Within PBEsol on rescaled r2SCAN geometries, the H-N pair (interstitial H and interstitial N) in Ir (Fm-3m) (108-site supercell) (remark: not checked against measurements; only an order of magnitude, with no vibrational entropy) is found to have a base-10 logarithm of the mass-action constant for pair formation at 100 °C (dilute solution, concentrations per host atom) of 1.4 and a base-10 logarithm of the mass-action constant for pair formation at 400 °C (dilute solution, concentrations per host atom) of 1.3.
The B-N pair (interstitial B and interstitial N) in Mo (Im-3m) (108-site supercell) was studied in r2SCAN meta-GGA (remark: not checked against measurements; the interaction reaches far, so further shells and periodic images may matter; only an order of magnitude, with no vibrational entropy), where its base-10 logarithm of the mass-action constant for pair formation at 100 °C (dilute solution, concentrations per host atom) equals 6.3 and its base-10 logarithm of the mass-action constant for pair formation at 400 °C (dilute solution, concentrations per host atom) equals 3.8.
The Mn_Cu-C_i pair in CuAl₂ (#140) (structure: θ phase, supercell size: 96 sites) was studied in PBEsol on rescaled r2SCAN geometries (remark: not checked against measurements; the functionals find different magnetic states; only an order of magnitude, with no vibrational entropy), where its base-10 logarithm of the mass-action constant for pair formation at 100 °C (dilute solution, concentrations per host atom) equals 7.3 and its base-10 logarithm of the mass-action constant for pair formation at 400 °C (dilute solution, concentrations per host atom) equals 4.5.
Within RPBE on rescaled r2SCAN geometries, the substitutional Mg-P pair (both on Cu sites) in Cu (#225) (supercell size: 108 sites) (remark: not checked against measurements; only an order of magnitude, with no vibrational entropy) is found to have a base-10 logarithm of the mass-action constant for pair formation at 100 °C (dilute solution, concentrations per host atom) of 2.1 and a base-10 logarithm of the mass-action constant for pair formation at 400 °C (dilute solution, concentrations per host atom) of 1.8.
The aluminum–nitrogen pair, where aluminum replaces silicon and nitrogen is displaced from the center of a vacant nickel site, in NiSi (#62) (MnP-type, supercell with 96 lattice sites) was studied in PBEsol on rescaled r2SCAN geometries (remark: not checked against measurements; may include binding to the vacancy beside N; the interaction reaches far, so further shells and periodic images may matter; only an order of magnitude, with no vibrational entropy), where its base-10 logarithm of the mass-action constant for pair formation at 100 °C (dilute solution, concentrations per host atom) equals 5.4 and its base-10 logarithm of the mass-action constant for pair formation at 400 °C (dilute solution, concentrations per host atom) equals 3.2.
The Ti-O pair (Ti on Ru's site and interstitial O) in Ru (P63/mmc) (96-site supercell) was studied in r2SCAN meta-GGA (remark: not checked against measurements; only an order of magnitude, with no vibrational entropy), where its base-10 logarithm of the mass-action constant for pair formation at 100 °C (dilute solution, concentrations per host atom) equals 14.6 and its base-10 logarithm of the mass-action constant for pair formation at 400 °C (dilute solution, concentrations per host atom) equals 8.4.
Within PBEsol on rescaled r2SCAN geometries, the W-O pair (W on Al's site and interstitial O) in Al (Fm-3m) (108-site supercell) (remark: not checked against measurements; may not be converged with the k-mesh; only an order of magnitude, with no vibrational entropy) is found to have a base-10 logarithm of the mass-action constant for pair formation at 100 °C (dilute solution, concentrations per host atom) of 1.9 and a base-10 logarithm of the mass-action constant for pair formation at 400 °C (dilute solution, concentrations per host atom) of 1.7.